First-principles data

cyclo[C(CHCH2)CHCHCHCHCH] adsorbed on Ru(0001) by r²SCAN+rVV10//rev-vdW-DF2 (remark: the same calculation in rev-vdW-DF2 missed its lab check on binding energies) -> harmonic free energy of adsorption at 10 Pa and 200 °C -2.87 eV, harmonic free energy of adsorption at 10 Pa and 300 °C -2.56 eV, harmonic free energy of adsorption at 10 Pa and 400 °C -2.24 eV